r2SCAN gives an O atom (bonded to 1 In and 3 Zn; 3.34 Å from the defect) at an O vacancy with one H 4.4 Å away (charge +1; as H on metal; the missing O was bonded to 2 Ga and 1 Zn; the metals nearest to the vacant site are Ga at 1.8 Å, Ga at 2.0 Å, Zn at 2.7 Å, Zn at 2.9 Å and Zn at 3.2 Å) in a-InGaZnO4 model prepared by cooling at 3 K/ps (remark: not checked against measurements; a learned potential made the glass; without the cell's charged background, about 0.2 eV higher per unit of positive charge; with the core hole its sign may differ) an initial-state O 1s binding-energy shift (relative to its element's mean in the defect-free film) of 0.32 eV and an initial-state O 1s binding-energy shift (relative to the same atom without the defect) of -0.06 eV.

r2SCAN predicts that an O atom (bonded to 3 Ga; 3.54 Å from the defect) at interstitial H (charge +1; as a hydroxyl; nearest metals Ga at 2.5 Å, Ga at 2.6 Å, Ga at 3.1 Å, Ga at 3.4 Å and Ga at 3.5 Å) in amorphous Ga-Zn-O with Ga:Zn = 5:1 (remark: not checked against measurements; a learned potential made the glass; without the cell's charged background, about 0.2 eV higher per unit of positive charge; with the core hole its sign may differ) has an initial-state O 1s binding-energy shift (relative to its element's mean in the defect-free film) of 0.10 eV and an initial-state O 1s binding-energy shift (relative to the same atom without the defect) of 0.20 eV.

r2SCAN predicts that an O atom (bonded to 2 In, 1 Ga and 1 Zn; to 2 In and 1 Ga without the defect; 3.53 Å from the defect) at interstitial H (charge -1; as a hydroxyl; nearest metals In at 2.7 Å, In at 2.9 Å, Ga at 3.1 Å, Ga at 3.2 Å and In at 3.2 Å) in a-InGaZnO (In:Ga:Zn = 1:2:1) (remark: not checked against measurements; a learned potential made the glass; metals trap two of the electrons, and in HSE06 such forms are almost never as stable as charge +1; includes a lasting rearrangement of the glass; without the cell's charged background, about 0.2 eV higher per unit of positive charge; with the core hole its sign may differ) has an initial-state O 1s binding-energy shift (relative to its element's mean in the defect-free film) of -0.40 eV and an initial-state O 1s binding-energy shift (relative to the same atom without the defect) of -0.38 eV.

r2SCAN predicts that an O atom (bonded to 3 Ga; 3.69 Å from the defect) at an O vacancy holding two H (charge 0; as two H on metals; the missing O was bonded to 1 In, 1 Ga and 1 Zn; nearest metals Zn at 2.1 Å, Ga at 2.2 Å, In at 2.6 Å, Ga at 2.8 Å and Zn at 3.1 Å) in a-InGaZnO (In:Ga:Zn = 1:4:1) (remark: not checked against measurements; a learned potential made the glass; with the core hole its sign may differ) has an initial-state O 1s binding-energy shift (relative to its element's mean in the defect-free film) of -0.05 eV and an initial-state O 1s binding-energy shift (relative to the same atom without the defect) of -0.02 eV.

r2SCAN gives an O atom (bonded to 2 In and 1 Zn; to 2 In and 2 Zn without the defect; 2.84 Å from the defect) at interstitial H (charge +1; as a hydroxyl; nearest metals Ga at 2.4 Å, Zn at 2.4 Å, Zn at 2.6 Å, In at 2.6 Å and In at 2.7 Å) in a-InGaZnO (In:Ga:Zn = 3:2:1) (remark: not checked against measurements; a learned potential made the glass; without the cell's charged background, about 0.2 eV higher per unit of positive charge; with the core hole its sign may differ) an initial-state O 1s binding-energy shift (relative to its element's mean in the defect-free film) of -0.41 eV and an initial-state O 1s binding-energy shift (relative to the same atom without the defect) of -0.29 eV.

r2SCAN predicts that an O atom (bonded to 1 In and 2 Zn; 1.62 Å from the defect) at interstitial H (charge -1; as a hydroxyl; nearest metals Zn at 2.3 Å, Zn at 2.4 Å, Zn at 2.4 Å, In at 2.7 Å and Zn at 2.8 Å) in amorphous In-Zn oxide (In:Zn = 1:3) (remark: not checked against measurements; a learned potential made the glass; it may ionize in a larger cell; metals trap two of the electrons, and in HSE06 such forms are almost never as stable as charge +1; includes a lasting rearrangement of the glass; without the cell's charged background, about 0.2 eV higher per unit of positive charge; with the core hole its sign may differ) has an initial-state O 1s binding-energy shift (relative to its element's mean in the defect-free film) of -0.23 eV and an initial-state O 1s binding-energy shift (relative to the same atom without the defect) of 0.11 eV.

r2SCAN predicts that an O atom (neighbours Ga at 1.88 Å (which has 4 O), Ga at 1.96 Å (6 O), Ga at 2.12 Å (4 O), In at 2.24 Å (6 O); 2.52 Å from the defect) at an O vacancy holding two H (charge 0; as two H on metals; the missing O was bonded to 3 Ga; nearest metals Ga at 1.9 Å, Ga at 2.3 Å, Ga at 2.4 Å, Ga at 2.9 Å and Ga at 3.0 Å) in amorphous In-Ga-O with In:Ga = 1:2 (remark: not checked against measurements; a learned potential made the glass; with the core hole its sign may differ) has an initial-state O 1s binding-energy shift (relative to its element's mean in the defect-free film) of 0.12 eV and an initial-state O 1s binding-energy shift (relative to the same atom without the defect) of -0.61 eV.

r2SCAN gives an O atom (bonded to 1 In and 3 Zn; 2.73 Å from the defect) at an O vacancy holding two H (charge +2; as one H on metal and a hydroxyl; the missing O was bonded to 1 In and 3 Zn; nearest metals Zn at 1.7 Å, In at 1.9 Å, Zn at 2.2 Å, Zn at 2.7 Å and In at 3.3 Å) in amorphous In-Zn-O with In:Zn = 1:2 (remark: not checked against measurements; a learned potential made the glass; without the cell's charged background, about 0.2 eV higher per unit of positive charge; with the core hole its sign may differ) an initial-state O 1s binding-energy shift (relative to its element's mean in the defect-free film) of 0.34 eV and an initial-state O 1s binding-energy shift (relative to the same atom without the defect) of 0.39 eV.

r2SCAN gives an O atom (bonded to 4 Zn; 3.84 Å from the defect) at an O vacancy holding one H (charge +1; as H on metal; the missing O was bonded to 2 In and 2 Zn; nearest metals Zn at 2.0 Å, In at 2.2 Å, Zn at 2.3 Å, In at 2.4 Å and In at 2.8 Å) in amorphous In-Zn-O with In:Zn = 1:5 (remark: not checked against measurements; a learned potential made the glass; without the cell's charged background, about 0.2 eV higher per unit of positive charge; with the core hole its sign may differ) an initial-state O 1s binding-energy shift (relative to its element's mean in the defect-free film) of 0.14 eV and an initial-state O 1s binding-energy shift (relative to the same atom without the defect) of 0.04 eV.

r2SCAN predicts that an O atom (bonded to 1 Ga and 3 Zn; 2.90 Å from the defect) at interstitial H (charge -1; as H on metal; nearest metals Ga at 1.6 Å, Zn at 1.7 Å, Zn at 2.8 Å, Ga at 3.1 Å and Zn at 3.4 Å) in amorphous Ga-Zn-O with Ga:Zn = 1:2 (remark: not checked against measurements; a learned potential made the glass; usually not the lowest form at this charge; includes a lasting rearrangement of the glass; without the cell's charged background, about 0.2 eV higher per unit of positive charge; with the core hole its sign may differ) has an initial-state O 1s binding-energy shift (relative to its element's mean in the defect-free film) of 0.20 eV and an initial-state O 1s binding-energy shift (relative to the same atom without the defect) of -0.14 eV.

r2SCAN gives an O atom (bonded to 2 In and 2 Ga; 2.78 Å from the defect) at an O vacancy holding one H (charge +1; as H on metal; the missing O was bonded to 1 In and 2 Ga; nearest metals Ga at 1.9 Å, Ga at 2.2 Å, In at 2.8 Å, In at 3.4 Å and In at 3.5 Å) in amorphous In-Ga-Zn oxide (In:Ga:Zn = 3:1:1) (remark: not checked against measurements; a learned potential made the glass; without the cell's charged background, about 0.2 eV higher per unit of positive charge; with the core hole its sign may differ) an initial-state O 1s binding-energy shift (relative to its element's mean in the defect-free film) of 0.55 eV and an initial-state O 1s binding-energy shift (relative to the same atom without the defect) of 0.21 eV.

r2SCAN predicts that an O atom (bonded to 1 In and 2 Ga; to 2 In and 2 Ga without the defect; 2.60 Å from the defect) at an O vacancy (charge +2; the missing O was bonded to 3 In and 1 Ga; nearest metals In at 2.1 Å, In at 2.2 Å, In at 2.6 Å, Ga at 2.6 Å and In at 3.6 Å) in amorphous In-Ga-O with In:Ga = 3:1 (remark: not checked against measurements; a learned potential made the glass; without the cell's charged background, about 0.2 eV higher per unit of positive charge; with the core hole its sign may differ) has an initial-state O 1s binding-energy shift (relative to its element's mean in the defect-free film) of 0.06 eV and an initial-state O 1s binding-energy shift (relative to the same atom without the defect) of 0.17 eV.

r2SCAN predicts that an O atom (of a hydroxyl; neighbours Ga at 1.91 Å (which has 5 O), In at 2.37 Å (6 O); H at 0.974 Å; 0.97 Å from the defect) at interstitial H (charge +1; as a hydroxyl; nearest metals Ga at 2.3 Å, Ga at 2.6 Å, In at 2.6 Å, In at 3.0 Å and Ga at 3.0 Å) in a-InGaZnO (In:Ga:Zn = 2:3:1) (remark: not checked against measurements; a learned potential made the glass; without the cell's charged background, about 0.2 eV higher per unit of positive charge; with the core hole its sign may differ) has an initial-state O 1s binding-energy shift (relative to its element's mean in the defect-free film) of 0.52 eV and an initial-state O 1s binding-energy shift (relative to the same atom without the defect) of 1.01 eV.

r2SCAN predicts that an O atom (bonded to 1 In, 2 Ga and 1 Zn; 2.57 Å from the defect) at an O vacancy holding two H (charge +2; as one H on metal and a hydroxyl; the missing O was bonded to 2 In and 1 Zn; nearest metals In at 1.8 Å, Zn at 2.5 Å, Zn at 2.7 Å, In at 2.8 Å and Zn at 3.2 Å) in amorphous In-Ga-Zn oxide (In:Ga:Zn = 2:1:2) (remark: not checked against measurements; a learned potential made the glass; the structure isn't a minimum in HSE06; includes a lasting rearrangement of the glass; without the cell's charged background, about 0.2 eV higher per unit of positive charge; with the core hole its sign may differ) has an initial-state O 1s binding-energy shift (relative to its element's mean in the defect-free film) of 0.65 eV and an initial-state O 1s binding-energy shift (relative to the same atom without the defect) of 0.11 eV.

r2SCAN predicts that an O atom (bonded to 3 Ga; 3.53 Å from the defect) (the higher in shift of 2 such) at interstitial H (charge -1; as a hydroxyl; nearest metals Ga at 2.4 Å, Ga at 2.4 Å, Ga at 2.5 Å, Ga at 3.0 Å and Ga at 3.2 Å) in amorphous form of Ga2O3 (remark: not checked against measurements; a learned potential made the glass; metals trap two of the electrons; without the cell's charged background, about 0.2 eV higher per unit of positive charge; with the core hole its sign may differ) has an initial-state O 1s binding-energy shift (relative to its element's mean in the defect-free film) of 0.49 eV and an initial-state O 1s binding-energy shift (relative to the same atom without the defect) of 0.04 eV.

r2SCAN predicts that an O atom (bonded to 1 In, 1 Ga and 2 Zn; 2.73 Å from the defect) at an O vacancy (charge 0; the missing O was bonded to 2 In and 1 Zn; nearest metals In at 2.0 Å, Zn at 2.3 Å, In at 2.6 Å, Zn at 2.6 Å and In at 3.0 Å) in a-InGaZnO (In:Ga:Zn = 2:1:3) (remark: not checked against measurements; a learned potential made the glass; it may ionize in a larger cell; with the core hole its sign may differ) has an initial-state O 1s binding-energy shift (relative to its element's mean in the defect-free film) of 0.71 eV and an initial-state O 1s binding-energy shift (relative to the same atom without the defect) of 0.22 eV.

r2SCAN gives an O atom (of a hydroxyl; neighbours In at 2.09 Å (which has 5 O), In at 2.14 Å (6 O), In at 2.55 Å (6 O); H at 0.992 Å; 0.99 Å from the defect) at interstitial H (charge +1; as a hydroxyl; nearest metals In at 2.5 Å, In at 2.5 Å, In at 2.8 Å, In at 3.0 Å and In at 3.1 Å) in amorphous In-Ga oxide (In:Ga = 2:1) (remark: not checked against measurements; a learned potential made the glass; without the cell's charged background, about 0.2 eV higher per unit of positive charge; with the core hole its sign may differ) an initial-state O 1s binding-energy shift (relative to its element's mean in the defect-free film) of 0.90 eV and an initial-state O 1s binding-energy shift (relative to the same atom without the defect) of 1.54 eV.

r2SCAN predicts that an O atom (bonded to 4 In; 3.78 Å from the defect) at interstitial H (charge -1; as a hydroxyl; nearest metals In at 2.5 Å, In at 2.7 Å, In at 2.8 Å, In at 2.8 Å and In at 3.1 Å) in amorphous In-Zn-O with In:Zn = 1:1 (remark: not checked against measurements; a learned potential made the glass; it may ionize in a larger cell; metals trap two of the electrons, and in HSE06 such forms are almost never as stable as charge +1; without the cell's charged background, about 0.2 eV higher per unit of positive charge; with the core hole its sign may differ) has an initial-state O 1s binding-energy shift (relative to its element's mean in the defect-free film) of 0.26 eV and an initial-state O 1s binding-energy shift (relative to the same atom without the defect) of 0.01 eV.

r2SCAN gives an O atom (neighbours Ga at 1.86 Å (which has 4 O), Ga at 1.90 Å (4 O), Zn at 2.05 Å (4 O), Zn at 2.10 Å (4 O)) in a-InGaZnO (In:Ga:Zn = 1:3:6) (defect-free, quenched sample 8) (remark: not checked against measurements; a learned potential made the glass) an initial-state O 1s binding-energy shift (relative to its element's mean in the defect-free film) of 1.15 eV.

r2SCAN predicts that an O atom (bonded to 3 Ga; 2.87 Å from the defect) at an O vacancy holding one H (charge +1; as H on metal; the missing O was bonded to 3 Ga; nearest metals Ga at 1.8 Å, Ga at 1.9 Å, Ga at 2.8 Å, Ga at 3.5 Å and Ga at 3.7 Å) in amorphous Ga-Zn-O with Ga:Zn = 2:1 (remark: not checked against measurements; a learned potential made the glass; includes a lasting rearrangement of the glass; without the cell's charged background, about 0.2 eV higher per unit of positive charge; with the core hole its sign may differ) has an initial-state O 1s binding-energy shift (relative to its element's mean in the defect-free film) of 0.60 eV and an initial-state O 1s binding-energy shift (relative to the same atom without the defect) of 0.06 eV.

r2SCAN predicts that an O atom (bonded to 2 Ga and 2 Zn; 2.60 Å from the defect) at an O vacancy (charge +2; the missing O was bonded to 2 Ga and 2 Zn; nearest metals Ga at 2.2 Å, Zn at 2.4 Å, Zn at 2.5 Å, Ga at 2.6 Å and Ga at 3.2 Å) in amorphous Ga-Zn-O with Ga:Zn = 1:1 (remark: not checked against measurements; a learned potential made the glass; without the cell's charged background, about 0.2 eV higher per unit of positive charge; with the core hole its sign may differ) has an initial-state O 1s binding-energy shift (relative to its element's mean in the defect-free film) of 0.54 eV and an initial-state O 1s binding-energy shift (relative to the same atom without the defect) of 0.49 eV.

r2SCAN gives an O atom (bonded to 1 Ga and 2 Zn; to 1 Ga and 3 Zn without the defect; 3.53 Å from the defect) at an O vacancy (charge 0; the missing O was bonded to 4 Zn; nearest metals Zn at 1.5 Å, Zn at 1.7 Å, Zn at 2.4 Å, Zn at 2.9 Å and Zn at 3.0 Å) in amorphous Ga-Zn-O with Ga:Zn = 1:5 (remark: not checked against measurements; a learned potential made the glass; includes a lasting rearrangement of the glass; with the core hole its sign may differ) an initial-state O 1s binding-energy shift (relative to its element's mean in the defect-free film) of 0.01 eV and an initial-state O 1s binding-energy shift (relative to the same atom without the defect) of 0.13 eV.

r2SCAN predicts that an O atom (bonded to 1 In and 3 Ga; 2.87 Å from the defect) at an O vacancy (charge 0; the missing O was bonded to 2 In and 2 Ga; nearest metals In at 2.0 Å, Ga at 2.0 Å, Ga at 2.4 Å, In at 2.9 Å and In at 3.4 Å) in amorphous In-Ga oxide (In:Ga = 1:1) (remark: not checked against measurements; a learned potential made the glass; with the core hole its sign may differ) has an initial-state O 1s binding-energy shift (relative to its element's mean in the defect-free film) of 0.77 eV and an initial-state O 1s binding-energy shift (relative to the same atom without the defect) of 0.13 eV.

r2SCAN gives an O atom (bonded to 3 In; 3.90 Å from the defect) at an O vacancy holding one H (charge -1; as H on metal; the missing O was bonded to 4 In; nearest metals In at 1.8 Å, In at 2.1 Å, In at 2.5 Å, In at 2.5 Å and Ga at 3.4 Å) in amorphous In-Ga-Zn oxide (In:Ga:Zn = 4:1:1) (remark: not checked against measurements; a learned potential made the glass; it may ionize in a larger cell; metals trap two of the electrons, and in HSE06 such forms are almost never as stable as charge +1; without the cell's charged background, about 0.2 eV higher per unit of positive charge; with the core hole its sign may differ) an initial-state O 1s binding-energy shift (relative to its element's mean in the defect-free film) of -0.27 eV and an initial-state O 1s binding-energy shift (relative to the same atom without the defect) of 0.02 eV.

r2SCAN gives an O atom (bonded to 3 Ga; 2.55 Å from the defect) at an O vacancy with one H 2.8 Å away (charge -1; as H on metal; the missing O was bonded to 3 Ga; the metals nearest to the vacant site are Ga at 1.5 Å, Ga at 1.7 Å, Ga at 2.2 Å, Ga at 3.2 Å and Ga at 3.3 Å) in amorphous In-Ga oxide (In:Ga = 1:5) (remark: not checked against measurements; a learned potential made the glass; metals trap two of the electrons, and in HSE06 such forms are almost never as stable as charge +1; without the cell's charged background, about 0.2 eV higher per unit of positive charge; with the core hole its sign may differ) an initial-state O 1s binding-energy shift (relative to its element's mean in the defect-free film) of -0.23 eV and an initial-state O 1s binding-energy shift (relative to the same atom without the defect) of -0.10 eV.

r2SCAN predicts that an O atom (bonded to 1 In and 3 Zn; to 2 In and 2 Zn without the defect; 3.23 Å from the defect) at interstitial H (charge -1; as H on metal; nearest metals Zn at 1.7 Å, In at 1.9 Å, Zn at 2.8 Å, Zn at 3.0 Å and Zn at 3.4 Å) in amorphous In-Zn-O with In:Zn = 2:1 (remark: not checked against measurements; a learned potential made the glass; usually not the lowest form at this charge; includes a lasting rearrangement of the glass; without the cell's charged background, about 0.2 eV higher per unit of positive charge; with the core hole its sign may differ) has an initial-state O 1s binding-energy shift (relative to its element's mean in the defect-free film) of 0.03 eV and an initial-state O 1s binding-energy shift (relative to the same atom without the defect) of 0.08 eV.

r2SCAN gives an O atom (bonded to 3 Ga; 1.54 Å from the defect) at an O vacancy (charge +2; the missing O was bonded to 2 Ga; nearest metals Ga at 1.6 Å, Ga at 2.7 Å, Zn at 2.8 Å, Ga at 3.1 Å and In at 3.5 Å) in amorphous In-Ga-Zn oxide (In:Ga:Zn = 1:3:2) (remark: not checked against measurements; a learned potential made the glass; includes a lasting rearrangement of the glass; without the cell's charged background, about 0.2 eV higher per unit of positive charge; with the core hole its sign may differ) an initial-state O 1s binding-energy shift (relative to its element's mean in the defect-free film) of 0.82 eV and an initial-state O 1s binding-energy shift (relative to the same atom without the defect) of 0.28 eV.

r2SCAN predicts that an O atom (bonded to 1 In, 1 Ga and 1 Zn; 3.16 Å from the defect) at an O vacancy (charge 0; the missing O was bonded to 2 In and 2 Zn; nearest metals Zn at 1.8 Å, In at 1.9 Å, Zn at 2.1 Å, In at 2.4 Å and Ga at 3.4 Å) in a-InGaZnO (In:Ga:Zn = 4:2:3) (remark: not checked against measurements; a learned potential made the glass; with the core hole its sign may differ) has an initial-state O 1s binding-energy shift (relative to its element's mean in the defect-free film) of -0.25 eV and an initial-state O 1s binding-energy shift (relative to the same atom without the defect) of 0.17 eV.

PBEsol on HSE06 geometries predicts that the model's only O atom bonded to two Al and two Ga in the amorphous Al2O3 in a stack of amorphous Al2O3 on amorphous InGa3Zn2O8 (remark: atoms' shifts narrowly missed their lab check; one small model of the interface) has an initial-state O 1s binding-energy shift (relative to the mean line inside the amorphous Al2O3) of 1.34 eV.

r2SCAN predicts that an O atom (bonded to 3 In and 1 Zn; 3.17 Å from the defect) at interstitial H (charge -1; as H on metal; nearest metals In at 1.9 Å, In at 1.9 Å, In at 3.2 Å, In at 3.2 Å and In at 3.5 Å) in amorphous In-Zn-O with In:Zn = 5:1 (remark: not checked against measurements; a learned potential made the glass; usually not the lowest form at this charge; includes a lasting rearrangement of the glass; without the cell's charged background, about 0.2 eV higher per unit of positive charge; with the core hole its sign may differ) has an initial-state O 1s binding-energy shift (relative to its element's mean in the defect-free film) of -0.14 eV and an initial-state O 1s binding-energy shift (relative to the same atom without the defect) of -0.02 eV.